Within PW91, Al6Ga2P7N [Cm, monoclinic] (shear strain of +1.5% between the [001] and [010] directions) is found to have a calculated energy band gap of 0.61 eV. Within PBEsol, Li2Ag4O3 [P-3m1, trigonal] (8 GPa) is found to have a calculated energy band gap of 0.00 eV. Within PBE, a nanosheet of WCrO6 (remark: doubtful) is found to have a valence band maximum below the vacuum level of 7.77 eV. Mn6NiGe4 [R-3m, rhombohedral] was studied in PBE, where its ΔHf equals -0.02 eV atom⁻¹.